With PBEsol, we obtain for Sr-doped polar orthorhombic Hf0.5Zr0.5O2 (Pca2₁) with Sr on 9.38% of cation sites and charge-compensating vacancies on 4.69% of O sites (mechanically free, single Zr15Hf14Sr3O61 SQS, monodomain, long axis as 1, polarization as 3, sign of P taken from the fluorite reference) (remark: not checked against measurements) an elastic constant C44 of 69 GPa, an elastic constant C55 of 58 GPa and an elastic constant C66 of 82 GPa.
With LDA, we obtain for polar orthorhombic (Pca21) ZrO2 with Tb on 6.25% of the cation sites and compensating vacancies on 1.56% of the O sites (stress-free, one quasi-random Zr30Tb2O63 cell, single domain, axis 1 the long one and 3 along the polarization as counted from fluorite) (remark: not checked against measurements) an elastic constant C44 of 73 GPa, an elastic constant C55 of 78 GPa and an elastic constant C66 of 113 GPa.
With LDA, we obtain for polar orthorhombic (Pca21) HfO2 with Sr on 6.25% of the cation sites and compensating vacancies on 3.12% of the O sites (stress-free, one quasi-random Hf30Sr2O62 cell, single domain, axis 1 the long one and 3 along the polarization as counted from fluorite) (remark: not checked against measurements) an elastic constant C44 of 90 GPa, an elastic constant C55 of 85 GPa and an elastic constant C66 of 114 GPa.
With r2SCAN, we obtain for polar orthorhombic (Pca21) ZrO2 with Y on 9.38% of the cation sites and V on 9.38% of the cation sites (mechanically free, single Zr26Y3V3O64 SQS, monodomain, long axis as 1, polarization as 3, sign of P taken from the fluorite reference) (remark: not checked against measurements; the polar phase is strongly distorted) an elastic constant C44 of 51 GPa, an elastic constant C55 of 13 GPa and an elastic constant C66 of 58 GPa.
With r²SCAN+rVV10, we obtain for Ti-doped polar orthorhombic ZrO2 (Pca2₁) with Ti on 6.25% of cation sites (one Zr30Ti2O64 quasi-random supercell as a single-domain (001) film, equibiaxial strain of 0%, Voigt axes set with 1 on the long axis and 3 on the polarization vector counted from the fluorite structure) (remark: not checked against measurements) an elastic constant C44 of 83 GPa, an elastic constant C55 of 77 GPa and an elastic constant C66 of 120 GPa.
With r2SCAN, we obtain for polar orthorhombic (Pca21) Hf0.75Zr0.25O2 with Sc on 6.25% of the cation sites and compensating vacancies on 1.56% of the O sites (stress-free, one quasi-random Hf23Zr7Sc2O63 cell, single domain, axis 1 the long one and 3 along the polarization as counted from fluorite) (remark: not checked against measurements) an elastic constant C44 of 87 GPa, an elastic constant C55 of 84 GPa and an elastic constant C66 of 121 GPa.
Calculations on polar orthorhombic (Pca21) HfO2 ((011) film at -2% biaxial strain, single domain, axis 1 the long one and 3 along the polarization as counted from fluorite) with r2SCAN (remark: not checked against measurements) yield an elastic constant C44 of 97 GPa, an elastic constant C55 of 105 GPa and an elastic constant C66 of 150 GPa.
Calculations on polar orthorhombic (Pca21) HfO2 with Gd on 6.25% of the cation sites and compensating vacancies on 1.56% of the O sites ((001) film at +3% biaxial strain, one quasi-random Hf30Gd2O63 cell, single domain, axis 1 the long one and 3 along the polarization as counted from fluorite) with LDA (remark: not checked against measurements) yield an elastic constant C44 of 82 GPa, an elastic constant C55 of 59 GPa and an elastic constant C66 of 95 GPa.
With r2SCAN, we obtain for polar orthorhombic ZrO2 doped with 6.25% Y (cation-site basis) with both compensating (1.56%) and uncompensated (1.56%) vacancies on the O sites (mechanically free, single Zr30Y2O62 SQS, monodomain, long axis as 1, polarization as 3, sign of P taken from the fluorite reference) (remark: not checked against measurements) an elastic constant C44 of 78 GPa, an elastic constant C55 of 70 GPa and an elastic constant C66 of 102 GPa.
Calculations on polar orthorhombic (Pca21) ZrO2 with La on 6.25% of the cation sites and compensating vacancies on 1.56% of the O sites ((111) film at +2% biaxial strain, one quasi-random Zr30La2O63 cell, single domain, axis 1 the long one and 3 along the polarization as counted from fluorite) with r2SCAN (remark: not checked against measurements) yield an elastic constant C44 of 71 GPa, an elastic constant C55 of 43 GPa and an elastic constant C66 of 77 GPa.
With PBEsol, we obtain for the noncentrosymmetric orthorhombic Pca2₁ polymorph of Hf0.5Zr0.5O2 (one Hf16Zr16O64 quasi-random supercell as a single-domain (011) film, equibiaxial strain of +3%, Voigt axes set with 1 on the long axis and 3 on the polarization vector counted from the fluorite structure) (remark: not checked against measurements) an elastic constant C44 of 80 GPa, an elastic constant C55 of 54 GPa and an elastic constant C66 of 102 GPa.
Calculations on Sr-doped polar orthorhombic Hf0.5Zr0.5O2 (Pca2₁) with Sr on 3.12% of cation sites and charge-compensating vacancies on 1.56% of O sites (one Zr16Hf15SrO63 quasi-random supercell as a single-domain (111) film, equibiaxial strain of +1%, Voigt axes set with 1 on the long axis and 3 on the polarization vector counted from the fluorite structure) with r²SCAN+rVV10 (remark: not checked against measurements) yield an elastic constant C44 of 86 GPa, an elastic constant C55 of 78 GPa and an elastic constant C66 of 112 GPa.